Simulation summary

Formula & Space group & System & observed & Method & Remark & Result \\
\hline
rhombohedral ordered ZnS0.5Se0.5 & R3m, #160 & - & - & PBEsol & without LO-TO splitting & highest phonon wavenumber at q = 0 (without LO–TO splitting) 301 cm^-1 \\
orthorhombic Ti3VO8 (titanium vanadium oxide) & Immm, #71 & - & - & PBE & - & first-shell O bond distance (max.) 2.007 angstrom \\
orthorhombic Ti3MoSi8 (titanium molybdenum silicide) & C222, #21 & -1% biaxial strain in the (001) plane & - & CHGNet 0.3.0 (machine-learned potential) & - & V/N 14 A^3/atom \\
Mn2ZrTiO6 & R3 & - & - & PBEsol & doubtful & average electron effective mass 1.95 mₑ \\
orthorhombic LaAlZrO5 (lanthanum aluminum zirconium oxide) & Amm2, #38 & at 6 GPa & - & r²SCAN & - & computed energy gap 4.0 eV \\
cubic LiSrTiH6 (lithium strontium titanium hydride) & F-43m, #216 & -2% uniaxial strain along [111] & - & PBEsol & - & computed energy gap 0.0 eV \\
orthorhombic Nb-Co-Cu-Ag compound Nb2Co2CuAg & Pmma, #51 & +4.5% shear strain between [100] and [010] & - & AM05 & - & net spin moment 0.1 μ_B/atom \\
monoclinic Au-In-Bi compound Au10InBi & C2, #5 & - & - & PBE & - & V/N 20 A^3/atom \\
trigonal MgCdZn2S4 (magnesium cadmium zinc sulfide) & P3m1, #156 & - & - & PBE & - & average electron effective mass 0.18 mₑ \\
monoclinic ordered Nb0.5Ta0.5Al3 & C2/m, #12 & +2% biaxial strain in the (001) plane, other dimensions held & - & PBE & - & average nearest-neighbor distance 2.756 angstrom; smallest first-neighbour distance of aluminum 2.755 angstrom; first-shell Al bond distance (max.) 2.945 angstrom \\
rhombohedral RbSn2Sb3O12 & R-3, #148 & - & - & PBEsol & - & V/N 17 A^3/atom \\
orthorhombic HfZr3C2Ge2 & Cmm2, #35 & - & - & PBE & - & V/N 21 A^3/atom \\
cadmoselite (CdSe) & - & - & bulk modulus = 54 GPa (polycrystal, 298 K) & PBE+rVV10L & - & bulk modulus B_0 48 GPa \\
monoclinic MnI2 (manganese iodide) & C2/m, #12 & +1.6% uniaxial strain along [010] & unstrained MnI2 (hexagonal, P-3m1): ordered moment = 4.6 μB (for Mn, neutron diffraction) & PBE & - & maximum site-projected spin moment 4.227 μB \\
cubic SnS2 (tin sulfide) & Fd-3m, #227 & +1% uniaxial strain along [110] & - & revTPSS & - & V/N 24 A^3/atom \\
GeSi3 & R3m & at 1.5 GPa & - & PBE & - & V/N 21 A^3/atom \\
TiNbO4 & Pmn21 & +2.4% biaxial strain in the (100) plane, other dimensions held & - & PBEsol & - & average nearest-neighbor distance 1.996 angstrom; smallest first-neighbour distance of oxygen 1.930 angstrom; first-shell O bond distance (max.) 2.100 angstrom \\
tetragonal VSi2 (vanadium silicide) & I4/mmm, #139 & - & - & PBE & - & DOS near E_F (about ±0.2 eV) 0.404 states/eV per atom \\
BaHgF4 & R-3m & on the lattice of BaCdF4 & - & PBEsol & - & average nearest-neighbor distance 2.414 angstrom; mean distance between the mercury site and the 8 closest atoms 2.436 angstrom \\
TiSeTe & - & 2D form, on the lattice of HfSeTe & - & PBEsol & doubtful & DOS near E_F (about ±0.2 eV) 0.263 states/eV per atom \\
B1 TiC & - & - & - & LDA & - & DOS near E_F (about ±0.2 eV) 0.149 states/eV per atom \\
trigonal ordered In0.5Ga0.5P & P3m1, #156 & +2% uniaxial strain along [0001] & - & PBEsol & - & average transverse strain -0.414 % \\
orthorhombic MgCd2Zn2Te5 (magnesium cadmium zinc telluride) & Imm2, #44 & -1% biaxial strain in the (001) plane & - & LDA & - & harmonic average of the effective mass of holes over crystal directions 0.203 mₑ \\
orthorhombic Hf3Zr3Al2N2 (hafnium zirconium aluminum nitride) & Amm2, #38 & +3.6% biaxial strain in the (100) plane & - & PBEsol & - & lattice parameter a 8.671 angstrom; lattice constant b 3.430 angstrom; lattice parameter c 11.78 angstrom; theoretical density 8.449 g/cc; average nearest-neighbor distance 2.384 angstrom; smallest first-neighbour distance of nitrogen 2.222 angstrom \\